Cu5Ni4Co (C2/m), (100) surface, 12.4-Å-thick slab; HISS (remark: doubtful); work function: 4.24 eV
MnCuSrSe3 (Cmcm); MACE-MPA-0 (machine-learned potential); bulk modulus: 47 GPa